Simulation summary

formula, case, method, remark, result
AlN(101̄0) with all Al on-top sites singly occupied by NH₂ and all N on-top sites by H, "band of the antisymmetric C-H stretch of CH3 bonded to C (6 modes per cell) at the reacting site after the step N-H* + Hf(NEtMe)4 → N-Hf(NEtMe)3* + HNEtMe, in-plane cell area of 0.9 nm²", r²SCAN+rVV10, noisy force constants; the product may have lower forms, longitudinal interatomic force constant (Cartesian IFC) of the bond 29.7 eV/Å²
layer of H adatoms on the (101̄1) surface of Ru, in-plane cell area 0.93 nm², r²SCAN+rVV10//rev-vdW-DF2, -, "ΔEf per adsorbate at 1.1 nm^-2 vs. H₂(g), mean -0.80 eV; ΔEf per adsorbate at 4.3 nm^-2 vs. H₂(g), mean -0.79 eV; ΔEf per adsorbate at 7.6 nm^-2 vs. H₂(g), mean -0.75 eV; ΔEf per adsorbate at 9.7 nm^-2 vs. H₂(g), mean -0.73 eV; ΔEf per adsorbate at 11.9 nm^-2 vs. H₂(g), mean -0.72 eV; ΔEf per adsorbate at 15.1 nm^-2 vs. H₂(g), mean -0.69 eV"